Calculated properties

Crystal & System & Theory & Remark & Initial-state ΔBE(In 1s) vs. the In mean in the defect-free film [eV] & Initial-state In 1s core-level binding energy shift relative to the same atom in the defect-free structure [eV] \\
\hline
amorphous In-Ga oxide (In:Ga = 2:1) & In atom (bonded to 6 O; 3.51 Å from the defect) at an O vacancy (charge +2; the missing O was bonded to 2 In and 1 Ga; nearest metals In at 2.2 Å, In at 2.2 Å, Ga at 2.9 Å, In at 3.1 Å and Ga at 3.2 Å) & r2SCAN meta-GGA & not checked against measurements; a learned potential made the glass; without the cell's charged background, about 0.2 eV higher per unit of positive charge; with the core hole its sign may differ & 0.13 & -0.17 \\
amorphous In-Ga-Zn oxide (In:Ga:Zn = 3:2:1) & In atom (bonded to 5 O; 2.98 Å from the defect) at interstitial H (charge -1; as H on metal; nearest metals In at 1.8 Å, Ga at 2.5 Å, Zn at 2.7 Å, In at 3.0 Å and Ga at 3.1 Å) & r2SCAN meta-GGA & not checked against measurements; a learned potential made the glass; usually not the lowest form at this charge; without the cell's charged background, about 0.2 eV higher per unit of positive charge; with the core hole its sign may differ & 0.10 & -0.06 \\
amorphous In2O3 & In atom (bonded to 5 O; to 6 O without the defect; 2.12 Å from the defect) at an O vacancy (charge 0; the missing O was bonded to 4 In; nearest metals In at 2.0 Å, In at 2.1 Å, In at 2.3 Å, In at 2.8 Å and In at 3.4 Å) & r2SCAN meta-GGA & not checked against measurements; a learned potential made the glass; the structure isn't a minimum in HSE06; it may ionize in a larger cell; with the core hole its sign may differ & 0.66 & 0.65 \\
non-crystalline In-Zn oxide of metal composition In:Zn = 1:3 & In atom (bonded to 5 O; 3.29 Å from the defect) at interstitial H (charge +1; as a hydroxyl; nearest metals Zn at 2.3 Å, Zn at 2.4 Å, In at 2.7 Å, Zn at 2.9 Å and Zn at 3.2 Å) & r2SCAN meta-GGA & not checked against measurements; a learned potential made the glass; includes a lasting rearrangement of the glass; without the cell's charged background, about 0.2 eV higher per unit of positive charge; with the core hole its sign may differ & 0.13 & -0.02 \\
amorphous 3:1:1 indium-gallium-zinc oxide & In atom (bonded to 5 O and 1 H; to 6 O without the defect; 2.04 Å from the defect) at an O vacancy holding one H (charge +1; as H on metal; the missing O was bonded to 4 In; nearest metals In at 2.1 Å, In at 2.2 Å, In at 2.6 Å, In at 2.6 Å and In at 3.7 Å) & r2SCAN meta-GGA & not checked against measurements; a learned potential made the glass; without the cell's charged background, about 0.2 eV higher per unit of positive charge; with the core hole its sign may differ & 0.48 & 0.44 \\
low-density a-InGaZnO₄ (ρ = 4.75 g/cm³) & In atom (bonded to 4 O and 1 H; to 5 O without the defect; 2.12 Å from the defect) at an O vacancy holding one H (charge +1; as H on metal; the missing O was bonded to 2 In and 1 Ga; nearest metals Ga at 1.7 Å, In at 2.2 Å, In at 2.3 Å, Ga at 3.0 Å and Zn at 3.1 Å) & r2SCAN meta-GGA & not checked against measurements; a learned potential made the glass; without the cell's charged background, about 0.2 eV higher per unit of positive charge; with the core hole its sign may differ & 0.18 & 0.50 \\
non-crystalline In-Zn oxide of metal composition In:Zn = 5:1 & In atom (bonded to 6 O; 3.18 Å from the defect) at an O vacancy (charge +2; the missing O was bonded to 3 In; nearest metals In at 2.3 Å, In at 2.5 Å, In at 2.8 Å, In at 3.2 Å and In at 3.2 Å) & r2SCAN meta-GGA & not checked against measurements; a learned potential made the glass; without the cell's charged background, about 0.2 eV higher per unit of positive charge; with the core hole its sign may differ & -0.29 & 0.01 \\
amorphous 10:1:1 indium-gallium-zinc oxide & In atom (bonded to 6 O; 3.84 Å from the defect) at an O vacancy with one H 3.1 Å away (charge -1; as H on metal; the missing O was bonded to 4 In; the metals nearest to the vacant site are In at 1.7 Å, In at 1.9 Å, In at 2.2 Å, In at 3.1 Å and In at 3.7 Å) & r2SCAN meta-GGA & not checked against measurements; a learned potential made the glass; it may ionize in a larger cell; metals trap two of the electrons, and in HSE06 such forms are almost never as stable as charge +1; without the cell's charged background, about 0.2 eV higher per unit of positive charge; with the core hole its sign may differ & -0.05 & -0.05 \\
amorphous In-Zn oxide (In:Zn = 1:1) & In atom (bonded to 4 O; to 5 O without the defect; 2.51 Å from the defect) at an O vacancy (charge +2; the missing O was bonded to 4 In; nearest metals In at 1.7 Å, In at 2.5 Å, In at 2.7 Å, In at 2.7 Å and Zn at 3.5 Å) & r2SCAN meta-GGA & not checked against measurements; a learned potential made the glass; the structure isn't a minimum in HSE06; without the cell's charged background, about 0.2 eV higher per unit of positive charge; with the core hole its sign may differ & 0.51 & 0.04 \\
amorphous 5:1:6 indium-gallium-zinc oxide & In atom (bonded to 6 O; 3.48 Å from the defect) at interstitial H (charge -1; as H on metal; nearest metals Zn at 1.7 Å, Zn at 1.8 Å, Zn at 2.9 Å, Zn at 2.9 Å and In at 3.1 Å) & r2SCAN meta-GGA & not checked against measurements; a learned potential made the glass; usually not the lowest form at this charge; without the cell's charged background, about 0.2 eV higher per unit of positive charge; with the core hole its sign may differ & -0.22 & -0.01 \\
amorphous 4:1:1 indium-gallium-zinc oxide & In atom (bonded to 5 O; 2.87 Å from the defect) at interstitial H (charge +1; as a hydroxyl; nearest metals Zn at 2.4 Å, Ga at 2.5 Å, In at 2.6 Å, In at 2.8 Å and In at 2.9 Å) & r2SCAN meta-GGA & not checked against measurements; a learned potential made the glass; without the cell's charged background, about 0.2 eV higher per unit of positive charge; with the core hole its sign may differ & 0.14 & 0.08 \\
amorphous 2:1:2 indium-gallium-zinc oxide & In atom (neighbours O at 2.02, 2.11, 2.14 and 2.23 Å; nearest metal Ga at 2.95 Å; 2.4 Å from the defect) at an O vacancy (charge +2; the missing O was bonded to 2 In and 1 Ga; nearest metals Ga at 2.0 Å, In at 2.4 Å, In at 2.4 Å, Zn at 3.1 Å and Ga at 3.3 Å) & r2SCAN meta-GGA & not checked against measurements; a learned potential made the glass; without the cell's charged background, about 0.2 eV higher per unit of positive charge; with the core hole its sign may differ & 1.06 & 0.71 \\